DFT results

Crystal; Space group; System; Method; Computed energy gap [eV]; measured
monoclinic ordered InP0.625Sb0.375; Pm, no. 6; -; TASK; 0.33; -
cubic ZnTe; -; shear strain of +2.25% between the [110] and [001] directions; GLLB-SC; 1.86; unstrained ZnTe (sphalerite, F-43m): band gap 2.25 eV (at Γ)
hexagonal Li1 O2 Ta1; P63/mmc, no. 194; -; HSE06; 2.72; -
BaSi6N8O; Imm2; at 3 GPa; HSE06; 5.59; -